First-principles data

compound	space group	system	theory	remark	electron effective mass m* [mₑ]	measured
MgCdSn2O6	R3	-	PBEsol+D3	-	0.22	-
TaSb2VO10	Amm2	ε_biax = +0.75% in the (010) plane	DFT (PBEsol)	doubtful: the differences between the cells may be largely numerical noise or rounding	0.48	-
YScGaN3	P3m1	+1.5% biaxial strain in the (0001) plane	DFT (PBE)	-	0.39	-
bismuth oxybromide	Pnma	biaxially strained by +2.25% in the (001) plane, cell otherwise fixed	DFT (PBEsol)	-	0.60	-
ordered Na0.75Li0.25Br	P-43m	-	MS2	-	0.43	-
Pb3Zr2O7	I4/mmm	-	SCAN	-	0.43	-
niobium pentoxide	I4/mmm	-	DFT (PBE)	doubtful	0.38	Nb2O5 (phase not stated): electron mass = 3 m_e (density-of-states)
BaSnF4	P4/nmm	-1.6% biaxial strain in the (001) plane	PBE+D3(BJ)	-	0.64	-
PbCaZr2O6	P4/mmm	-	DFT-LDA	doubtful	0.69	-
Ge3Si7	Cm	-	GFN1-xTB (tight binding)	doubtful	0.35	-
Ca2F3Cl	R3m	at p = 6 GPa	DFT (PBE)	-	0.64	-
SnAsO3	Fm-3m	-	SCAN	-	0.23	-
PbCdS2	P3m1	at 2 GPa	DFT (PBE)	-	0.40	-
ordered Hf0.25Zr0.75O2	Pmm2	biaxially strained by +2% in the (100) plane, cell otherwise fixed	DFT (PBEsol)	-	0.81	-
Na3V6N11	P4bm	-3% uniaxial strain parallel to [100]	r2SCAN meta-GGA	-	1.87	-
calcium plumbate	Pbam	-	SCAN	-	0.39	-